DFT results

a mean-field microkinetic model on r²SCAN+rVV10//rev-vdW-DF2 (worse than guessing on published processes) predicts that Ru growth on Ru(10-15) by thermal ALD, half-cycle A: Ru(dmbd)(CO)3, half-cycle B: H2 (doses: 10 Pa for 2 s then 100 Pa for 10 s, with 5 s purges, dmbd: 2,3-dimethylbutadiene) (remark: this model missed its lab check; every site acts as a step edge in the model; the model has no sink for the precursor's carbon, so any that stays limits growth; self-limited growth, with solid C favoured) has a net growth per cycle of ruthenium at a deposition temperature of 300 °C of 0.43 atoms/nm² and a net growth per cycle of ruthenium at a deposition temperature of 400 °C of 0.41 atoms/nm².